Within r2SCAN+U, Fe$_3$O$_6$Ti (space group P1) is found to have a formation energy per atom of -2.10 eV atom⁻¹.
Tl2Cu2O3 (space group C2/m) was studied in r2SCAN+rVV10, where its magnetization M equals 0.00 Bohr magnetons per atom.
MoNiSi (space group Pnma) was studied in r²SCAN, where its shear elastic modulus equals 100.8 GPa and its Young's modulus E equals 266 GPa.
Ce$_3$O$_{10}$U$_2$ (space group R$\bar{3}$m) was studied in r2SCAN+U (remark: the magnetic order is undecided), where its maximum atomic magnetic moment μ$_{max}$ equals 1.45 μ_B, its μ$_{0M}$ equals 0.23 T, its modulus of the electron spin polarization P(E$_F$) equals 100 % and its energy of the lowest non-ferromagnetic order relative to the ferromagnetic state equals 0.0 meV per magnetic atom.
B$_5$BeZr$_3$ (space group P$\bar{6}$2m) was studied in PBE, where its magnetization M equals 0.00 Bohr magnetons per atom.
Within r²SCAN, B$_2$BaC$_4$ (space group Amm2) is found to have a D$_{calc}$ of 3.66 g/cm^3, a formation energy ΔE$_{cp}$ relative to the most competing phases of -30 meV/atom, a cohesive energy E$_c$ of 6.70 eV atom⁻¹ and a DOS at E$_F$ of 0.01 per eV per atom.
Within r2SCAN+U, AsFeMn$_2$O$_6$ (space group P$\bar{1}$) is found to have a volume per atom of 12.0 Å³/atom.
MgPb$_5$ (space group P6$_3$/mmc) was studied in r²SCAN, where its calculated band-gap energy equals 0.00 eV.
monoclinic CuF2 (space group P21/c) was studied in r²SCAN, where its current spin polarization P (maximized over direction) equals 0.0 %, its largest altermagnetic splitting between spin-up and spin-down bands equals 0.00 eV, its mean altermagnetic band splitting equals 0.000 eV and its E(lowest non-altermagnetic order) − E(lowest altermagnetic order) equals -5.3 meV per magnetic atom.
Within r²SCAN, cesium silver antimony bromide double perovskite (space group Fm$\bar{3}$m) is found to have a formation energy per atom of -1.25 eV atom⁻¹.
NaScSbBr7 (space group P-1) was studied in HSE06, where its calculated lowest direct bandgap equals 3.95 eV.
Within r2SCAN+D4, GaI$_7$Pt (space group P$\bar{1}$) is found to have a magnetization M of 0.00 Bohr magnetons per atom.
Within HSE06, Cd$_2$Mg$_2$S$_3$Te (space group Pmc2$_1$) is found to have a calculated lowest direct bandgap of 1.92 eV.
Cl$_7$Mn$_2$Rb$_3$ (space group I4/mmm) was studied in r2SCAN+U+rVV10, where its formation energy per atom equals -1.99 eV atom⁻¹.
Within r²SCAN, La2Mn3O9 (space group P-3m1) is found to have a shear elastic modulus of 118 GPa and a Young's modulus E of 297 GPa.
CoPZr$_4$ (space group P4/mcc) was studied in r²SCAN, where its volume per atom equals 18.6 Å³/atom.